Cu5Sn (R32)
functional: MACE-MPA-0 (machine-learned potential)
heat of formation: 0.02 eV/atom

Ga₂AlTe₃ (C2/m), ε_[010] = -2.4%, uniaxial
functional: rVV10
lowest q = 0 optical phonon frequency ν_opt (minus sign if imaginary): 39.23 cm-1

Ba₂SrCaBi₂Br₂ (R3m)
functional: DFT-PBEsol
transverse acoustic velocity v_T in polycrystalline form: 1.495 km s⁻¹
Debye temperature Θ_D from the average sound velocity: 146.4 K

BaGe₂Te₃ (P-3m1)
functional: DFT-PBEsol
elastic stiffness coefficient c33: 81.17 GPa
elastic stiffness coefficient c44: 45.28 GPa
VRH Poisson's ratio: 0.236
longitudinal wave speed c_L in a polycrystal: 3.743 km s⁻¹
transverse acoustic velocity v_T in polycrystalline form: 2.201 km s⁻¹
Debye temperature Θ_D from the average sound velocity: 231.9 K

HfO2 (Pmn21), +1.12% shear strain between [100] and [010]
functional: G0W0+BSE
E_B of the lowest-lying direct exciton: 0.595 eV
optical gap (lowest bright exciton): 5.527 eV
n(589 nm) with excitonic effects: 2.208
experiment: unstrained HfO2 (phase not stated): refractive index 1.95 (infrared)

Ca₁₀CuAg (I4/mmm)
functional: DFT (r2SCAN)
N(E) within ~0.4 eV of E_F: 0.974 states/eV per atom
maximum zone-centre phonon frequency ω_max of the modelled cell: 180.8 cm-1
mixing enthalpy with respect to P4/mmm Ca₅Ag and P4/mmm Ca₅Cu: 2.149 meV atom⁻¹

Re₂As₃P₅ (P1)
functional: PET-OMat-S (machine-learned potential)
volume: 17.6 Å³ per atom

Li₂MgZnSb₂ (P-4m2)
functional: DFT-PBEsol
lowest q = 0 optical phonon frequency ν_opt (minus sign if imaginary): 62.27 cm-1

Mg₂SnS₃O (Cm)
functional: DFT (r2SCAN)
lowest q = 0 optical phonon frequency ν_opt (minus sign if imaginary): 85.41 cm-1

InTe (Fm-3m), +3% shear strain between [001] and [110]
functional: DFT-PBEsol
remark: without LO-TO splitting
maximum zone-center phonon frequency (no LO-TO splitting): 90 cm-1

Sr2IrAgC (P4/mmm)
functional: DFT-PBEsol
elastic stiffness coefficient c33: 366.0 GPa
elastic stiffness coefficient c44: 17.89 GPa
ħω_p (directional average): 4.255 eV
ab-plane unscreened plasma frequency: 2.231 eV
c-axis unscreened plasma energy: 6.660 eV
direction-averaged ρλ: 18.84 10⁻¹⁶ Ω m²

Na₃ZnF₆ (R3)
functional: BEEF-vdW
heat of formation: -2.47 eV/atom